Computed values

Formula	Symmetry	System	Theory	Remark	Mean electron effective mass [electron masses]
PtPd$_{2}$Y$_{3}$Li$_{3}$Si$_{3}$	Imm2	-	r2SCAN meta-GGA	doubtful	0.74
ZnBeSi$_{2}$As$_{4}$	I$\bar{4}$2m	-	DFT (PBEsol)	-	0.16
GaInS$_{3}$	Cmc2$_{1}$	+0.5% uniaxial strain along [001]	r²SCAN+D3(BJ)	-	0.24
SnPbS$_{3}$	Cmcm	-	HSE12+SOC	-	0.47